Calculated properties

Compound, System, Theory, Remark, Vacuum level difference between the polar faces (positive minus negative) [eV]
"free-standing Hf0.5Zr0.5O2 slab (parent phase: polar orthorhombic Pca21, orientation: (111), cation layers: 4)", "polar axis c, Hf and Zr in alternate planes, with 1 × (OH⁻ added on the positive face and H⁺ added on the negative face) per 45 Å² cell", r2SCAN on r2SCAN+rVV10 geometries, not checked against measurements; sensitive to the arrangement of H, 0.47
"free-standing HfO2 slab (parent phase: polar orthorhombic Pca21, orientation: (001), cation layers: 6)", "polar axis c, with 1 × (OH⁻ added on the positive face and H⁺ added on the negative face) per 26 Å² cell", r2SCAN+rVV10, not checked against measurements; sensitive to the arrangement of H, 0.09
"free-standing ZrO2 slab (parent phase: polar orthorhombic Pca21, orientation: (111), cation layers: 5)", "polar axis c, 1×2 cell, with 3 × (OH⁻ added on the positive face and H⁺ added on the negative face) per 92 Å² cell", PBEsol on r2SCAN+rVV10 geometries, not checked against measurements; sensitive to the arrangement of H, 0.60